Computed values

crystal & space group & system & method & remark & result \\
\hline
reaction Ru(cyclo[CCHCHCHCH])(Cp)* → Ru(Cp)* + cyclo[CCHCHCHCH]* on Ru(0001) & - & - & harmonic transition-state theory on RPBE//rev-vdW-DF2 & an adsorbate's ring lies on the surface, and has nearly left its metal & log10(k$_{f}$/s⁻¹) at 200 °C 5.4; log10(k$_{f}$/s⁻¹) at 300 °C 6.7; log10(k$_{f}$/s⁻¹) at 400 °C 7.7 \\
monoclinic tungstia & P2$_{1}$/c, No. 14 & Fe$_\text{i}$ defect, Δμ$_{i}$ = 0 for all elements, relative to the elemental phases & HSE06 & a lower state may be missing; an unsure finite-size correction; a hybrid suits this metal reservoir poorly; not checked against measurements & formation energy (charge +6, Fermi level at VBM) -9.98 eV \\
interstitially incorporated Fe close to where the SiO$_{2}$ film meets the Si(001) substrate in model 2 & - & 1.5 Å deep in the Si from interface 1, bonds to 4 O at charge +2 vs. 6 Si at charge -2 & HISS & one site in one model; one charge is only metastable; includes a wider rearrangement of the stack; the defect moves or rebonds away from this site; a charge may be bound only by the small cell & ε(+1/0) − E$_{VBM}$, Si 1.75 eV \\
MgO & Fm-3m & Os on Mg's site, net spin 0 μB at charge 0 and 1 μB at charge -1 & HISS & - & ΔQ (0/-1) 2.09 amu^½ Å; maximum atomic displacement between charge states 0 and -1 0.26 angstrom \\
monoclinic ZrO2 & P21/c & interstitial N, net spin 1 μB at charge -2 and 0 μB at charge -3 & HISS & one charge is never the lowest (negative U) & ΔQ (-2/-3) 5.56 amu^½ Å; maximum atomic displacement between charge states -2 and -3 0.45 angstrom \\
bare (110) face of GaAs & - & Mg atom (bonded to 7 C, and to As of the surface) of intact adsorbed MgCp2, surface coverage 0.74 nm⁻² & HSE06 ΔSCF on r2SCAN+rVV10 geometries & its lab check passed, but had no case like this; partly dissociated, with a bond stretched by over 18%; its calibration, in a metal, may not carry over & Mg 2p3/2 binding energy (referenced to the vacuum level of the adsorbate-free surface, calibrated to one measured line) 55.64 eV \\
InAlP$_{2}$ (P-4m2) with 3.12% of the P sites occupied by S (6.8×10²⁰ cm⁻³) & - & long-range-ordered alloy, regularly spaced neutral dopants, constrained to the pristine r2SCAN cell, no SO coupling & HSE06 on r2SCAN geometries & not checked against measurements & ratio of doped to pristine band group velocity at the Fermi level, with supercell folding corrected for 1.02; unfolded spectral weight at the Fermi level 82 %; S contribution to the band at the Fermi level 4.4 %; host band weight on the substitution site before doping (at the Fermi surface) 1.2 % \\
5-atom iron cluster supported on bare β-Si$_{3}$N$_{4}$(0001) & - & lowest-energy structure found, unreacted with the surface & rev-vdW-DF2 & the same calculation in r2SCAN+rVV10 missed its lab check; an atom lies within the surface; the surface is metastable, as it has a lower form & energy to remove one atom from the cluster as an isolated adatom -0.94 eV \\